First-principles data

When an antiparallel bilayer of GaSe-type AlS on HfS2 in AbC AccA stacking (sites lettered from the bottom, anions in capitals, strained to a common lattice) is calculated with DFT (LDA) (remark: not checked against measurements), the interlayer spacing d (between the facing atomic planes) is 2.921 Å, the electrostatic potential difference (vacuum above minus vacuum below) is 89.3 mV, the interlayer shear mode frequency in the rigid-layer approximation is 20.1 1/cm and the rigid-layer compressional mode frequency is 39.9 1/cm. We ran DFT (r2SCAN) on Mn substituting for Cu at the Σ5 (310)[001] symmetric tilt grain boundary in θ-CuAl2 (number of solute atoms per unit GB area = 2.2 nm⁻²) (remark: may include another fault beside the boundary; the solute's site lies off the boundary plane) and found that its minimum Mn-Cu distance is 2.34 Å, its minimum Mn-Al distance is 2.41 Å, its Bader charge q<sub>B</sub> of the Mn impurity is -1.94 e and its change in grain boundary normal expansion with respect to the clean boundary is 0.03 Å. When interstitial O near the interface of amorphous HfO2 on amorphous InGaZnO4 (0.7 Å into the amorphous InGaZnO4 from interface 1, bonded to 1 In + 1 O at charge +1, bonded to 1 Ga + 1 In + 1 Zn at charge -2, Fermi level at the VBM of amorphous InGaZnO4, against O2 molecules) is calculated with hybrid DFT (HSE06) (remark: one site in one model; not checked against measurements), the ΔH<sub>f</sub> (q = +1) is -0.61 eV and the ΔH<sub>f</sub> (q = 0) is 0.84 eV. When an unsupported nanowire of diameter 0.86 nm with its axis along [001], made of IrSi (Pnma) (Ir<sub>13</sub>Si<sub>13</sub> per period, 26 atoms in total) is calculated with DFT (r2SCAN), the N(E<sub>F</sub>) is 0.404 states/(eV atom). We ran transition-state theory on r2SCAN+rVV10 on the reaction Hf-N + HCl → Hf-Cl + H-N of one molecule with one Hf-N bond in vitreous Hf<sub>2</sub>Si<sub>2</sub>O<sub>5</sub>N<sub>2</sub> (one reaction site chosen for its low-lying saddle point, scissile bond 2.12 Å, target Hf with a first shell of 3 O and 2 N, leaving N with 1 Si and 2 Hf at 99° and 135° to the scissile bond) (remark: not checked against measurements; a learned potential made the glass; the attacked bond doesn't fully break; no tunnelling or back reaction) and found that its log10(A/s⁻¹) at 25 °C (ZPE term included in A) is 13.6, its log10(A/s⁻¹) at 400 °C (ZPE term included in A) is 13.0 and its log10(A/s⁻¹) at 900 °C (ZPE term included in A) is 12.8. We ran DFT (r2SCAN) on an O atom (bonded to 3 Ga; 2.59 Å from the defect) at an O vacancy holding one H (charge -1; as H on metal; the missing O was bonded to 3 Ga; nearest metals Ga at 1.5 Å, Ga at 1.8 Å, Ga at 2.2 Å, Ga at 3.3 Å and Ga at 3.4 Å) in amorphous-phase Ga<sub>2</sub>O<sub>3</sub> (remark: not checked against measurements; a learned potential made the glass; metals trap two of the electrons; without the cell's charged background, about 0.2 eV higher per unit of positive charge; with the core hole its sign may differ) and found that its initial-state O 1s core-level binding energy shift relative to the O average in the defect-free film is -0.32 eV and its ΔE<sub>B</sub>(O 1s, initial state) with respect to the same site in the defect-free cell is -0.09 eV. When a Ga atom (bonded to 4 O; 3.87 Å from the defect) at interstitial H (charge -1; as a hydroxyl; nearest metals Zn at 2.5 Å, Ga at 2.5 Å, Zn at 2.6 Å, Ga at 2.7 Å and Zn at 2.8 Å) in amorphous In-Ga-Zn oxide (In:Ga:Zn = 1:1:2) is calculated with DFT (r2SCAN) (remark: such values missed their lab check; a learned potential made the glass; metals trap two of the electrons, and in HSE06 such forms are almost never as stable as charge +1; includes a lasting rearrangement of the glass; the sign means little, as η is near 1), the C_Q(⁷¹Ga) is -8.3 MHz and the quadrupole asymmetry parameter η is 0.97. We ran PBEsol ΔSCF on r2SCAN+rVV10 geometries on a surface Ga atom (bonded to 2 As, and to 2 F of the adsorbate; 0.5 Å below the adsorbate-free surface's top heavy atom) beside reacted ClF3 (split into Cl (on As), F (on As) and 2 × F (on Ga)) on bare GaAs(110) (coverage 0.74 per nm²) (remark: its lab check passed, but had no case like this; its calibration, in a metal, may not carry over; other products may be lower) and found that its E<sub>B</sub>(Ga 2p3/2) (adsorbate-free surface E<sub>vac</sub> = 0, calibrated to one experimental line) is 1122.04 eV.